First-principles data

formula, space group, case, functional, remark, result
GeNi₂Sc₂, Immm, "under biaxial strain of +3% in the (010) plane, other dimensions fixed", DFT (LDA), -, electronic DOS in a window of about ±0.2 eV centered on the Fermi energy 0.714 states/eV per atom; total energy per atom referenced to zero strain 24.29 meV atom⁻¹; ⟨σ_∥⟩ (tension positive) 8.248 GPa
Hf₄SSe₃Ta₄, I4mm, -, MACE-MPA-0 (machine-learned potential), doubtful: it includes the strain energy of another functional's geometry, enthalpy of formation -0.79 eV atom⁻¹
c-Zr3N4, I-43d, -, PET-OMat-S (machine-learned potential), -, "mean κ_lat (T = 300 K) 7.213 W/m-K; κ_l,avg (300 K, no isotope scattering) 7.317 W/m-K"
NbMoAl6, P4/mmm, -, DFT (r2SCAN), -, lattice parameter along the a axis 3.810 angstrom; lattice constant c 8.440 angstrom; crystallographic density D_x 4.755 g/cm3; ⟨d_NN⟩ 2.694 angstrom
Y2CuIn, Fm-3m, -, MS0, -, electronic DOS in a window of about ±0.2 eV centered on the Fermi energy 0.645 states/eV per atom; average band velocity magnitude at E_F 3.250 10⁵ m/s
AsCd₄CsP₂, P4/mmm, -, DFT (LDA), -, cell volume per atom 25.1 A^3/atom
BrCl₃Fr₆H₂, Cm, -, DFT (r2SCAN), -, minimum first-shell coordination distance d_min of Cl 3.550 angstrom; d_max from Cl to its first coordination shell 3.595 angstrom
Mn₄NbTi, F-43m, at the lattice parameters of HfTiMn₄, DFT (PBEsol), -, electronic DOS in a window of about ±0.2 eV centered on the Fermi energy 1.384 states/eV per atom; spin polarization P close to the Fermi level 5.67 %; maximum atom-resolved spin moment 0.667 μ_B